Calculated properties

BaSbO₂Cl [Cmcm] / r2SCAN with independent particles and HSE06's gap / absorption coefficient at 350 nm 0.00 per μm